Formula  Case  Functional  Computed smallest direct gap [eV]
LiBr  (11-20) film, about 8 Å thick  HSE06  6.156